| crystal | method | magnetic moment per atom [Bohr magnetons per atom] |
|---|---|---|
| double perovskite NaBa2IO6 | r2SCAN | 0.0 |